Relaxed structures from a DFT study of C on Si's site at the C core of the basal 90° Shockley partial in SiC (P63mc)

They can include metastable forms and reference structures, such as a clean host or a free molecule. Learned potentials proposed many of the starting structures, and made any amorphous part.

The defect in the dipole's cell (C449Si447, charge -1, net moment 0.9 μB), relaxed in r2SCAN:
896
Lattice="19.5527 -20.1928 -1.5565 17.7566 20.1928 1.5522 0 0 12.3107" pbc="T T T"
C 10.738 -3 -0.187
C 8.901 -5.49 -0.067
Si 10.658 -4.858 -0.056
C 17.58 -17.965 -0.014
Si 19.372 -17.34 -0.008
C 19.456 -15.447 -0.011
Si 15.942 -14.794 -0.011
Si 21.244 -14.825 -0.012
C 15.973 -12.902 -0.011
C 21.287 -12.92 -0.013
Si 14.209 -12.274 -0.011
Si 19.515 -12.287 -0.011
Si 24.855 -12.311 -0.02
C 14.204 -10.399 -0.013
C 19.52 -10.393 -0.011
C 24.865 -10.398 -0.014
Si 12.429 -9.789 -0.013
Si 17.742 -9.763 -0.011
Si 23.083 -9.755 -0.012
Si 28.432 -9.763 -0.016
C 12.409 -7.915 -0.018
C 17.717 -7.87 -0.011
C 23.074 -7.843 -0.01
C 28.442 -7.833 -0.009
Si 8.889 -7.344 -0.036
Si 14.163 -7.27 -0.017
Si 19.486 -7.239 -0.009
Si 24.856 -7.198 -0.009
Si 30.234 -7.207 -0.017
C 14.113 -5.387 -0.019
C 19.43 -5.348 -0.008
C 24.827 -5.285 -0.003
C 30.261 -5.29 -0.021
Si 5.412 -4.81 -0.021
Si 15.859 -4.744 -0.012
Si 21.196 -4.705 -0.009
Si 32.082 -4.69 -0.011
Si 26.618 -4.618 0.03
C 5.497 -2.925 -0.017
C 15.731 -2.855 -0.018
C 21.079 -2.809 -0.011
C 32.165 -2.785 -0.016
Si 3.796 -2.235 0.012
Si 13.932 -2.246 -0.014
Si 19.257 -2.196 -0.007
Si 24.64 -2.115 0.012
Si 30.376 -2.107 -0.029
C 13.789 -0.365 0.027
C 19.052 -0.311 -0.003
C 36.014 -0.305 -0.006
C 26.562 -2.685 0.09
C 4.06 -0.345 0.07
Si 5.939 0.246 0.124
Si 11.99 0.17 0.051
Si 27.169 0.537 0.371
Si 9.419 0.185 1.185
C 8.112 -3.025 1.344
Si 25.078 0.534 1.404
C 8.966 2.08 1.402
C 20.233 -17.98 1.533
C 22.121 -15.465 1.529
C 16.808 -15.43 1.527
Si 23.921 -14.851 1.522
Si 18.586 -14.81 1.527
C 13.327 -12.88 1.528
C 18.626 -12.91 1.527
C 23.957 -12.938 1.521
Si 16.859 -12.28 1.527
Si 22.181 -12.295 1.525
C 11.549 -10.408 1.527
C 16.858 -10.394 1.527
C 22.19 -10.392 1.527
C 27.54 -10.411 1.522
Si 9.774 -9.804 1.523
Si 15.083 -9.771 1.525
Si 20.408 -9.76 1.528
Si 25.76 -9.755 1.525
C 9.764 -7.938 1.51
C 15.056 -7.884 1.522
C 20.388 -7.859 1.529
C 25.761 -7.832 1.529
Si 11.524 -7.311 1.52
Si 16.819 -7.252 1.527
Si 22.165 -7.224 1.529
Si 27.548 -7.188 1.534
C 6.265 -5.452 1.514
C 11.5 -5.442 1.515
C 16.762 -5.366 1.528
C 22.115 -5.329 1.531
C 27.555 -5.269 1.546
Si 8.04 -4.874 1.453
Si 13.237 -4.778 1.528
Si 18.518 -4.724 1.529
Si 23.889 -4.675 1.533
Si 29.384 -4.657 1.532
C 2.895 -2.871 1.542
C 13.165 -2.892 1.544
C 18.394 -2.831 1.528
C 23.771 -2.781 1.535
C 29.454 -2.76 1.533
Si 6.397 -2.358 1.516
Si 11.401 -2.312 1.481
Si 16.586 -2.216 1.531
Si 21.933 -2.174 1.532
Si 33.12 -2.173 1.527
C 21.689 -0.291 1.53
C 33.364 -0.283 1.501
Si 19.891 0.328 1.54
Si 35.164 0.337 1.523
Si 29.928 0.396 1.524
C 14.378 2.174 1.547
C 19.723 2.221 1.541
Si 10.749 2.736 1.504
Si 5.18 2.796 1.542
Si 16.149 2.82 1.544
Si 21.467 2.865 1.54
Si 31.859 2.893 1.542
C 10.689 4.644 1.524
C 5.25 4.697 1.535
C 16.066 4.71 1.542
C 21.396 4.75 1.545
C 31.923 4.781 1.543
Si 7.056 5.305 1.508
Si 12.467 5.306 1.537
Si 17.836 5.354 1.542
Si 28.428 5.457 1.548
C 7.08 7.228 1.526
C 12.444 7.22 1.54
C 17.797 7.249 1.543
C 23.119 7.284 1.547
C 28.427 7.323 1.543
Si 10.655 7.849 1.536
Si 16.011 7.867 1.542
Si 21.342 7.888 1.544
Si 26.653 7.916 1.549
C 10.658 9.769 1.541
C 16.007 9.762 1.543
C 21.33 9.766 1.542
C 26.645 9.777 1.539
Si 14.229 10.4 1.543
Si 19.559 10.396 1.543
Si 24.87 10.387 1.54
C 14.252 12.306 1.546
C 19.574 12.287 1.544
C 24.871 12.256 1.535
Si 16.041 12.929 1.546
Si 21.349 12.9 1.542
C 16.098 14.822 1.549
C 21.393 14.781 1.543
Si 17.894 15.45 1.549
Si 27.66 -2.092 1.607
C 11.161 -0.433 1.589
C 1.348 -0.316 1.55
C 16.387 -0.331 1.556
Si 3.156 0.305 1.568
Si 14.567 0.284 1.583
C 3.354 2.194 1.55
C 30.083 2.289 1.557
C 24.91 2.387 1.551
Si 26.663 2.991 1.602
C 26.665 4.847 1.573
Si 23.147 5.404 1.551
C 18.009 17.345 1.556
Si 16.259 17.995 1.552
C 28.156 -0.239 1.737
C 6.755 -0.523 1.757
C 8.287 -0.529 2.468
Si 8.819 -2.355 2.903
Si 8.882 -7.338 3.046
C 8.879 -5.479 3.02
Si 10.616 -4.828 3.045
C 10.581 -2.937 3.033
Si 24.679 -2.119 3.044
C 24.407 -0.236 3.001
C 30.821 -0.25 3.014
Si 22.552 0.36 3.049
Si 7.941 2.713 2.968
C 7.956 4.636 3.023
C 17.575 -17.964 3.065
Si 19.366 -17.342 3.067
C 19.454 -15.447 3.067
Si 15.952 -14.783 3.066
Si 21.243 -14.822 3.067
C 15.979 -12.895 3.067
C 21.285 -12.918 3.064
Si 14.21 -12.274 3.068
Si 19.513 -12.287 3.066
Si 24.857 -12.313 3.058
C 14.205 -10.398 3.066
C 19.519 -10.392 3.067
C 24.867 -10.399 3.064
Si 12.43 -9.788 3.063
Si 17.74 -9.764 3.067
Si 23.084 -9.756 3.066
Si 28.432 -9.762 3.064
C 12.412 -7.916 3.056
C 17.714 -7.87 3.067
C 23.074 -7.844 3.068
C 28.442 -7.833 3.073
Si 14.169 -7.278 3.062
Si 19.484 -7.239 3.068
Si 24.857 -7.199 3.068
Si 30.234 -7.207 3.075
C 14.127 -5.402 3.063
C 19.427 -5.349 3.069
C 24.829 -5.288 3.069
C 30.263 -5.291 3.084
Si 5.417 -4.816 3.064
Si 15.868 -4.743 3.07
Si 21.193 -4.706 3.069
Si 32.088 -4.698 3.074
Si 26.62 -4.621 3.075
C 5.515 -2.94 3.068
C 15.763 -2.851 3.077
C 21.071 -2.814 3.069
C 32.183 -2.804 3.078
C 26.569 -2.688 3.079
Si 3.798 -2.247 3.078
Si 13.974 -2.245 3.086
Si 19.252 -2.199 3.071
Si 30.413 -2.112 3.07
C 3.979 -0.351 3.109
C 13.698 -0.366 3.14
C 19.041 -0.315 3.072
C 36.003 -0.302 3.075
Si 5.769 0.24 3.143
Si 0.507 0.324 3.094
Si 17.243 0.309 3.084
Si 32.565 0.362 3.051
C 6.069 2.13 3.065
C 11.66 2.112 3.08
C 17.067 2.203 3.08
C 22.352 2.247 3.081
C 32.711 2.256 3.076
C 27.526 2.377 3.148
Si 2.486 2.829 3.091
Si 13.449 2.778 3.087
Si 18.822 2.842 3.078
Si 24.07 2.93 3.101
Si 34.488 2.872 3.077
Si 29.278 2.997 3.092
C 13.376 4.677 3.079
C 18.74 4.73 3.08
C 24.03 4.802 3.1
C 29.301 4.852 3.083
Si 9.759 5.269 3.061
Si 15.155 5.332 3.082
Si 20.5 5.374 3.082
Si 25.784 5.444 3.107
Si 31.073 5.437 3.082
C 9.761 7.201 3.073
C 15.122 7.236 3.082
C 20.463 7.263 3.082
C 25.771 7.312 3.091
Si 7.979 7.859 3.068
Si 13.332 7.856 3.081
Si 18.683 7.878 3.081
Si 23.995 7.905 3.086
Si 29.312 7.92 3.083
C 13.332 9.764 3.082
C 18.673 9.765 3.082
C 23.985 9.772 3.079
Si 11.552 10.416 3.081
Si 16.899 10.398 3.082
Si 22.213 10.392 3.081
C 11.569 12.34 3.085
C 16.92 12.296 3.084
C 22.22 12.272 3.08
Si 13.367 12.95 3.084
Si 18.701 12.919 3.084
Si 23.994 12.872 3.073
C 13.413 14.849 3.085
C 18.757 14.807 3.087
Si 20.543 15.429 3.085
Si 15.224 15.466 3.087
C 15.331 17.364 3.089
Si 18.916 17.982 3.095
Si 11.821 0.213 3.184
Si 27.878 0.564 3.443
Si 8.344 0.214 4.293
C 8.072 -3.005 4.5
Si 29.97 0.539 4.472
C 8.797 2.079 4.5
C 20.231 -17.977 4.606
Si 22.039 -17.358 4.611
C 22.121 -15.463 4.603
C 16.806 -15.433 4.606
Si 23.92 -14.852 4.596
Si 18.587 -14.808 4.607
C 13.325 -12.886 4.607
C 18.625 -12.91 4.606
C 23.957 -12.938 4.597
Si 16.859 -12.279 4.607
Si 22.181 -12.295 4.602
C 11.55 -10.405 4.603
C 16.858 -10.393 4.607
C 22.19 -10.392 4.604
C 27.539 -10.411 4.599
Si 9.774 -9.806 4.599
Si 15.083 -9.77 4.605
Si 20.408 -9.759 4.606
Si 25.76 -9.754 4.603
C 9.764 -7.942 4.585
C 15.057 -7.886 4.605
C 20.388 -7.857 4.607
C 25.76 -7.83 4.607
Si 11.525 -7.316 4.59
Si 16.819 -7.253 4.607
Si 22.167 -7.221 4.607
Si 27.544 -7.179 4.612
C 6.262 -5.461 4.598
C 11.503 -5.451 4.583
C 16.765 -5.367 4.61
C 22.12 -5.323 4.608
C 27.534 -5.245 4.625
Si 8.025 -4.866 4.558
Si 13.244 -4.795 4.604
Si 18.52 -4.724 4.61
Si 23.899 -4.668 4.607
Si 29.339 -4.606 4.609
C 2.905 -2.866 4.622
C 13.18 -2.917 4.614
C 18.404 -2.832 4.613
C 23.803 -2.765 4.599
C 29.337 -2.633 4.605
Si 11.417 -2.366 4.63
Si 6.389 -2.296 4.61
Si 16.605 -2.216 4.618
Si 21.942 -2.172 4.603
Si 33.13 -2.174 4.609
C 1.365 -0.318 4.641
C 16.402 -0.331 4.623
C 21.689 -0.292 4.58
C 33.362 -0.283 4.606
Si 14.593 0.287 4.639
Si 19.888 0.327 4.602
Si 35.162 0.339 4.618
Si 25.117 0.388 4.6
C 3.369 2.188 4.634
C 14.395 2.179 4.621
C 19.717 2.22 4.616
C 24.956 2.286 4.632
C 30.142 2.39 4.62
Si 10.681 2.679 4.595
Si 5.202 2.782 4.628
Si 16.158 2.823 4.62
Si 21.46 2.865 4.617
Si 31.894 2.937 4.618
C 10.656 4.614 4.608
C 5.258 4.687 4.614
C 16.071 4.712 4.619
C 21.392 4.751 4.621
C 26.663 4.834 4.649
C 31.941 4.81 4.619
Si 7.064 5.29 4.585
Si 12.451 5.292 4.615
Si 17.839 5.355 4.619
Si 23.141 5.417 4.627
Si 28.428 5.448 4.632
C 7.083 7.22 4.604
C 12.437 7.212 4.617
C 17.799 7.251 4.621
C 23.115 7.291 4.624
C 28.427 7.318 4.624
Si 10.653 7.849 4.614
Si 16.013 7.868 4.62
Si 21.34 7.891 4.622
Si 26.653 7.916 4.626
C 10.657 9.769 4.618
C 16.007 9.763 4.621
C 21.328 9.768 4.62
C 26.645 9.777 4.616
Si 14.229 10.402 4.62
Si 19.558 10.397 4.621
Si 24.87 10.386 4.617
C 14.252 12.309 4.623
C 19.574 12.287 4.622
C 24.868 12.256 4.612
Si 16.042 12.93 4.623
Si 21.349 12.9 4.62
C 16.098 14.823 4.626
C 21.395 14.78 4.621
Si 17.895 15.452 4.627
C 18.01 17.349 4.634
Si 16.257 17.996 4.63
Si 27.379 -2.064 4.673
C 6.6 -0.402 4.686
Si 3.183 0.299 4.666
Si 26.669 2.973 4.675
C 11.026 -0.539 4.833
C 26.892 -0.232 4.798
C 9.486 -0.554 5.514
Si 8.984 -2.382 5.981
C 17.58 -17.965 6.141
Si 19.372 -17.34 6.147
C 19.457 -15.447 6.144
Si 15.942 -14.794 6.145
Si 21.244 -14.825 6.143
C 15.972 -12.901 6.144
C 21.287 -12.92 6.143
Si 14.208 -12.272 6.144
Si 19.514 -12.287 6.144
Si 24.855 -12.311 6.135
C 14.203 -10.396 6.144
C 19.519 -10.393 6.144
C 24.865 -10.397 6.141
Si 12.428 -9.784 6.143
Si 17.741 -9.763 6.145
Si 23.083 -9.755 6.143
Si 28.432 -9.763 6.139
C 12.406 -7.907 6.14
C 17.715 -7.868 6.146
C 23.073 -7.843 6.146
C 28.442 -7.833 6.146
Si 8.883 -7.35 6.122
Si 14.166 -7.277 6.145
Si 19.485 -7.238 6.147
Si 24.856 -7.198 6.146
Si 30.234 -7.207 6.138
C 8.891 -5.501 6.096
C 14.124 -5.401 6.149
C 19.429 -5.348 6.15
C 30.261 -5.29 6.135
Si 10.644 -4.882 6.145
Si 5.417 -4.809 6.137
Si 21.195 -4.705 6.148
Si 32.082 -4.69 6.144
C 5.513 -2.924 6.145
C 21.076 -2.81 6.147
C 32.164 -2.785 6.139
Si 30.375 -2.107 6.126
C 24.231 -0.26 6.103
C 36.015 -0.305 6.15
C 30.642 -0.217 6.079
Si 22.487 0.351 6.129
Si 32.5 0.373 6.125
C 11.687 2.115 6.14
Si 7.951 2.72 6.088
C 7.959 4.642 6.125
Si 9.759 5.276 6.144
Si 7.979 7.859 6.146
C 24.827 -5.285 6.152
Si 15.868 -4.745 6.151
Si 26.617 -4.618 6.186
C 10.66 -3.052 6.176
C 15.766 -2.855 6.158
C 26.562 -2.685 6.246
Si 13.983 -2.251 6.16
Si 3.805 -2.236 6.17
Si 19.254 -2.197 6.154
Si 24.639 -2.115 6.167
C 13.784 -0.366 6.181
C 4.062 -0.346 6.227
C 19.051 -0.312 6.154
Si 11.991 0.223 6.224
Si 0.502 0.325 6.166
Si 17.238 0.309 6.167
C 6.101 2.139 6.183
C 17.065 2.202 6.162
C 22.343 2.247 6.151
C 32.699 2.257 6.155
C 27.515 2.354 6.226
Si 13.462 2.791 6.152
Si 18.822 2.84 6.159
Si 24.065 2.934 6.154
Si 29.271 2.948 6.175
Si 34.482 2.867 6.157
C 13.381 4.685 6.154
C 18.739 4.728 6.159
C 24.028 4.804 6.159
C 29.294 4.821 6.168
Si 15.158 5.336 6.156
Si 20.5 5.372 6.16
Si 25.784 5.443 6.181
Si 31.066 5.425 6.16
C 9.761 7.205 6.152
C 15.124 7.237 6.158
C 20.463 7.262 6.161
C 25.77 7.311 6.167
Si 13.333 7.856 6.156
Si 18.683 7.878 6.16
Si 23.995 7.904 6.163
Si 29.313 7.923 6.16
C 13.334 9.762 6.158
C 18.673 9.765 6.16
C 23.985 9.771 6.157
Si 11.554 10.411 6.158
Si 16.899 10.398 6.16
Si 22.212 10.391 6.159
C 11.574 12.329 6.162
C 16.92 12.297 6.162
C 22.219 12.271 6.158
Si 13.369 12.947 6.164
Si 18.702 12.919 6.162
Si 23.993 12.867 6.153
C 13.419 14.846 6.167
C 18.759 14.809 6.164
Si 20.546 15.431 6.164
Si 15.227 15.466 6.166
C 15.337 17.363 6.169
Si 18.923 17.981 6.175
Si 5.939 0.245 6.279
Si 27.169 0.537 6.526
Si 9.409 0.204 7.358
C 8.115 -3.021 7.549
Si 8.042 -4.872 7.622
Si 25.078 0.534 7.559
C 8.965 2.092 7.566
C 20.232 -17.98 7.688
C 22.121 -15.465 7.684
C 16.808 -15.43 7.682
Si 23.921 -14.851 7.677
Si 18.586 -14.81 7.682
C 13.328 -12.88 7.684
C 18.626 -12.91 7.682
C 23.956 -12.938 7.676
Si 16.859 -12.28 7.682
Si 22.181 -12.295 7.681
C 11.549 -10.408 7.682
C 16.858 -10.394 7.683
C 22.19 -10.392 7.682
C 27.54 -10.41 7.677
Si 9.774 -9.804 7.68
Si 15.083 -9.771 7.684
Si 20.408 -9.76 7.683
Si 25.76 -9.755 7.68
C 9.764 -7.939 7.668
C 15.056 -7.884 7.686
C 20.388 -7.859 7.685
C 25.761 -7.832 7.684
Si 11.525 -7.313 7.688
Si 16.819 -7.252 7.687
Si 22.165 -7.224 7.685
Si 27.548 -7.188 7.689
C 6.266 -5.451 7.674
C 11.502 -5.446 7.699
C 16.762 -5.365 7.692
C 22.114 -5.329 7.687
C 27.555 -5.268 7.702
Si 13.236 -4.777 7.688
Si 18.517 -4.724 7.69
Si 23.889 -4.675 7.689
Si 29.384 -4.657 7.688
C 2.895 -2.87 7.697
C 13.165 -2.891 7.697
C 18.393 -2.831 7.697
C 23.771 -2.78 7.691
C 29.454 -2.76 7.688
Si 6.399 -2.357 7.696
Si 11.402 -2.306 7.738
Si 16.584 -2.216 7.709
Si 21.933 -2.174 7.689
Si 33.12 -2.173 7.682
C 11.158 -0.426 7.745
C 1.349 -0.317 7.706
C 16.388 -0.331 7.715
C 21.689 -0.291 7.686
C 33.364 -0.283 7.656
Si 3.157 0.305 7.725
Si 14.57 0.284 7.736
Si 19.891 0.329 7.696
Si 35.164 0.338 7.678
Si 29.928 0.396 7.68
C 3.355 2.194 7.706
C 14.379 2.175 7.704
C 19.723 2.221 7.697
C 30.083 2.289 7.713
C 24.91 2.387 7.706
Si 10.75 2.743 7.674
Si 5.18 2.795 7.697
Si 16.15 2.82 7.7
Si 21.467 2.865 7.695
Si 31.859 2.894 7.697
C 10.689 4.65 7.687
C 5.25 4.697 7.691
C 16.066 4.711 7.697
C 21.396 4.75 7.7
C 26.665 4.847 7.728
C 31.923 4.782 7.698
Si 7.056 5.305 7.664
Si 12.467 5.309 7.694
Si 17.836 5.354 7.698
Si 23.147 5.404 7.706
Si 28.428 5.458 7.703
C 7.08 7.228 7.681
C 12.444 7.221 7.696
C 17.798 7.25 7.698
C 23.119 7.284 7.703
C 28.427 7.324 7.698
Si 10.655 7.85 7.693
Si 16.012 7.867 7.698
Si 21.342 7.888 7.7
Si 26.653 7.917 7.704
C 10.658 9.769 7.697
C 16.007 9.762 7.699
C 21.33 9.766 7.698
C 26.645 9.779 7.694
Si 14.229 10.4 7.699
Si 19.559 10.397 7.699
Si 24.869 10.385 7.696
C 14.252 12.306 7.702
C 19.575 12.287 7.7
C 24.867 12.252 7.691
Si 16.041 12.929 7.702
Si 21.351 12.901 7.698
C 16.099 14.822 7.704
C 21.396 14.782 7.7
Si 17.895 15.45 7.704
C 18.01 17.345 7.71
Si 16.26 17.995 7.707
Si 27.66 -2.092 7.762
Si 26.663 2.991 7.757
C 6.758 -0.521 7.918
C 28.156 -0.239 7.892
C 8.287 -0.521 8.633
Si 8.85 -2.339 9.107
Si 7.939 2.715 9.127
C 17.575 -17.964 9.221
Si 19.366 -17.341 9.222
C 19.454 -15.447 9.222
Si 15.952 -14.783 9.222
Si 21.243 -14.822 9.222
C 15.979 -12.896 9.223
C 21.285 -12.918 9.22
Si 14.211 -12.276 9.224
Si 19.513 -12.287 9.222
Si 24.856 -12.313 9.213
C 14.206 -10.402 9.223
C 19.519 -10.393 9.222
C 24.867 -10.399 9.219
Si 12.433 -9.794 9.219
Si 17.741 -9.764 9.222
Si 23.084 -9.756 9.221
Si 28.432 -9.762 9.219
C 12.416 -7.926 9.214
C 17.716 -7.871 9.224
C 23.074 -7.844 9.223
C 28.442 -7.833 9.228
Si 8.888 -7.332 9.203
Si 14.165 -7.271 9.224
Si 19.485 -7.24 9.224
Si 24.857 -7.199 9.224
Si 30.234 -7.207 9.23
C 8.89 -5.468 9.182
C 14.115 -5.387 9.231
C 19.429 -5.35 9.227
C 24.829 -5.288 9.224
C 30.263 -5.291 9.239
Si 5.413 -4.815 9.221
Si 10.63 -4.8 9.241
Si 15.858 -4.741 9.233
Si 21.194 -4.707 9.226
Si 32.088 -4.698 9.229
Si 26.62 -4.621 9.231
C 5.502 -2.939 9.23
C 21.073 -2.814 9.226
C 32.184 -2.804 9.233
C 26.57 -2.688 9.234
Si 3.791 -2.245 9.236
Si 19.254 -2.198 9.231
Si 24.68 -2.119 9.2
Si 30.413 -2.112 9.225
C 19.043 -0.314 9.228
C 36.003 -0.302 9.23
C 24.407 -0.236 9.156
C 30.821 -0.25 9.169
Si 0.507 0.324 9.249
Si 17.245 0.312 9.241
Si 22.552 0.36 9.205
Si 32.565 0.362 9.206
C 6.068 2.132 9.222
C 17.069 2.205 9.236
C 22.353 2.248 9.236
C 32.711 2.256 9.231
Si 2.486 2.83 9.246
Si 13.445 2.767 9.246
Si 18.823 2.843 9.233
Si 34.488 2.872 9.232
Si 29.278 2.997 9.247
C 7.955 4.638 9.181
C 13.372 4.67 9.235
C 18.74 4.73 9.236
C 29.301 4.852 9.238
Si 9.757 5.272 9.219
Si 15.153 5.329 9.237
Si 20.5 5.374 9.238
Si 31.073 5.437 9.237
C 9.76 7.203 9.23
C 15.121 7.234 9.237
C 20.463 7.263 9.238
C 25.771 7.312 9.246
Si 7.979 7.86 9.224
Si 13.332 7.856 9.237
Si 18.683 7.878 9.237
Si 23.995 7.905 9.241
Si 29.312 7.92 9.237
C 13.332 9.764 9.238
C 18.673 9.765 9.237
C 23.985 9.772 9.236
Si 11.552 10.416 9.236
Si 16.899 10.398 9.238
Si 22.213 10.392 9.237
C 11.569 12.341 9.24
C 16.92 12.296 9.24
C 22.221 12.273 9.236
Si 13.367 12.95 9.239
Si 18.701 12.919 9.24
Si 23.995 12.873 9.23
C 13.413 14.849 9.24
C 18.757 14.807 9.242
Si 20.543 15.429 9.24
Si 15.224 15.466 9.242
C 15.331 17.364 9.243
Si 18.916 17.982 9.249
C 15.724 -2.851 9.255
Si 13.917 -2.238 9.262
C 13.704 -0.363 9.29
C 3.981 -0.35 9.267
Si 5.774 0.243 9.304
Si 11.833 0.166 9.348
C 11.655 2.085 9.252
C 27.526 2.377 9.303
Si 24.07 2.93 9.256
C 24.03 4.802 9.256
Si 25.784 5.444 9.262
C 10.66 -2.876 9.391
Si 27.878 0.564 9.599
Si 8.361 0.207 10.447
Si 29.97 0.539 10.627
C 9.765 -7.946 10.74
Si 11.527 -7.332 10.745
C 11.504 -5.481 10.736
Si 8.019 -4.865 10.711
C 8.049 -3.011 10.651
C 21.69 -0.292 10.735
C 8.794 2.075 10.658
Si 10.675 2.673 10.749
Si 7.063 5.291 10.742
C 20.231 -17.977 10.762
Si 22.038 -17.357 10.767
C 22.12 -15.462 10.758
C 16.806 -15.434 10.761
Si 23.919 -14.851 10.751
Si 18.587 -14.809 10.763
C 13.325 -12.888 10.763
C 18.626 -12.91 10.761
C 23.956 -12.938 10.752
Si 16.859 -12.28 10.762
Si 22.18 -12.295 10.758
C 11.55 -10.409 10.759
C 16.858 -10.393 10.762
C 22.191 -10.393 10.76
C 27.539 -10.411 10.754
Si 9.773 -9.809 10.754
Si 15.083 -9.77 10.76
Si 20.408 -9.76 10.761
Si 25.76 -9.754 10.758
C 15.057 -7.884 10.76
C 20.39 -7.858 10.762
C 25.76 -7.83 10.763
Si 16.82 -7.253 10.762
Si 22.168 -7.222 10.762
Si 27.544 -7.18 10.768
C 6.258 -5.462 10.753
C 16.764 -5.368 10.765
C 22.121 -5.323 10.764
C 27.534 -5.245 10.78
Si 13.2 -4.76 10.76
Si 18.518 -4.724 10.765
Si 23.901 -4.668 10.762
Si 29.339 -4.606 10.764
C 2.897 -2.865 10.777
C 12.963 -2.844 10.775
C 18.398 -2.831 10.769
C 23.806 -2.765 10.754
C 29.338 -2.633 10.761
C 11.4 -2.371 10.81
Si 6.379 -2.295 10.766
Si 16.595 -2.213 10.773
Si 21.945 -2.172 10.758
Si 33.129 -2.174 10.764
Si 27.38 -2.064 10.828
C 6.61 -0.401 10.848
C 1.363 -0.317 10.796
C 16.404 -0.329 10.779
C 33.362 -0.283 10.762
Si 3.182 0.3 10.821
Si 14.596 0.285 10.794
Si 19.89 0.328 10.757
Si 35.162 0.339 10.773
Si 25.117 0.388 10.755
C 3.367 2.19 10.789
C 14.399 2.175 10.776
C 19.718 2.221 10.771
C 24.956 2.286 10.787
C 30.142 2.39 10.775
Si 5.2 2.784 10.784
Si 16.16 2.823 10.775
Si 21.461 2.866 10.772
Si 31.894 2.937 10.773
Si 26.669 2.973 10.83
C 10.654 4.61 10.764
C 5.256 4.688 10.77
C 16.07 4.711 10.774
C 21.393 4.752 10.776
C 26.663 4.834 10.804
C 31.942 4.81 10.774
Si 12.448 5.287 10.771
Si 17.838 5.355 10.775
Si 23.141 5.417 10.782
Si 28.428 5.448 10.787
C 7.083 7.22 10.759
C 12.436 7.209 10.773
C 17.799 7.25 10.776
C 23.115 7.292 10.78
C 28.427 7.317 10.779
Si 10.653 7.85 10.769
Si 16.012 7.866 10.775
Si 21.34 7.891 10.777
Si 26.653 7.915 10.782
C 10.658 9.769 10.773
C 16.007 9.762 10.776
C 21.328 9.768 10.775
C 26.644 9.775 10.771
Si 14.229 10.402 10.776
Si 19.558 10.397 10.776
Si 24.871 10.388 10.773
C 14.252 12.309 10.778
C 19.573 12.286 10.778
C 24.872 12.26 10.768
Si 16.041 12.93 10.778
Si 21.348 12.899 10.776
C 16.098 14.823 10.781
C 21.392 14.779 10.777
Si 17.894 15.452 10.782
C 18.008 17.349 10.788
Si 16.256 17.996 10.785
C 11.08 -0.749 10.981
C 26.892 -0.232 10.953
C 9.535 -0.6 11.624
Si 9.008 -2.393 12.085
C 30.642 -0.217 12.235
Si 7.949 2.717 12.242
C 24.231 -0.26 12.259
Si 0.501 0.325 12.321
Si 17.239 0.311 12.321
Si 22.488 0.351 12.285
Si 32.5 0.373 12.281
C 6.099 2.141 12.338
C 11.678 2.076 12.274
C 17.066 2.203 12.317
C 22.344 2.247 12.307
C 32.699 2.256 12.31
Si 13.457 2.775 12.302
Si 18.823 2.841 12.314
Si 24.065 2.934 12.31
Si 29.271 2.947 12.331
Si 34.482 2.866 12.312
C 7.958 4.641 12.28
C 13.376 4.673 12.309
C 18.74 4.729 12.314
C 24.028 4.804 12.314
C 29.294 4.821 12.324
Si 9.758 5.275 12.298
Si 15.155 5.33 12.311
Si 20.5 5.373 12.316
Si 25.784 5.443 12.336
Si 31.066 5.423 12.315
C 9.761 7.205 12.306
C 15.122 7.234 12.313
C 20.463 7.262 12.316
C 25.77 7.311 12.323
Si 7.979 7.86 12.301
Si 13.333 7.854 12.31
Si 18.683 7.877 12.315
Si 23.995 7.905 12.318
Si 29.313 7.92 12.315
C 13.333 9.761 12.313
C 18.673 9.764 12.315
C 23.985 9.773 12.313
Si 11.555 10.411 12.313
Si 16.898 10.398 12.315
Si 22.213 10.391 12.314
C 11.574 12.329 12.318
C 16.92 12.296 12.317
C 22.219 12.27 12.313
Si 13.369 12.947 12.319
Si 18.701 12.919 12.317
Si 23.993 12.867 12.308
C 13.419 14.846 12.322
C 18.756 14.808 12.319
Si 20.542 15.431 12.319
Si 15.227 15.466 12.321
C 15.337 17.363 12.324
Si 18.918 17.982 12.331
C 27.515 2.354 12.382
